First-principles data

N-type carriers in Ag₃SbS₄ (space group I4̄2m) was studied in r²SCAN+SOC (remark: The undoped crystal's own electrons and holes change the coefficient by 10 μV/K or more up to 10¹⁸ per cm³ at 600 K and up to 10¹⁹ at 900 K, and the second set's often at heavier doping and lower temperature too. Those values hang on the gap, and on giving electrons and holes the same relaxation time. r2SCAN usually makes a gap too narrow. HSE06 gives these bands a gap of 1.16 eV), where its highest power factor normalised by the relaxation time at 600 K with a Seebeck coefficient of magnitude no less than 100 microvolts per K equals 3.5 ×10¹⁰ W/(m K² s) and its highest power factor normalised by the relaxation time at 900 K with a Seebeck coefficient of magnitude no less than 100 microvolts per K equals 9.8 ×10¹⁰ W/(m K² s).
N-type carriers in RbAlAs₂O₇ (space group P1̄) was studied in r²SCAN+SOC, where its highest power factor normalised by the relaxation time at 300 K equals 2.9 ×10¹⁰ W/(m K² s), its highest power factor normalised by the relaxation time at 600 K equals 7.9 ×10¹⁰ W/(m K² s) and its highest power factor normalised by the relaxation time at 900 K equals 14 ×10¹⁰ W/(m K² s).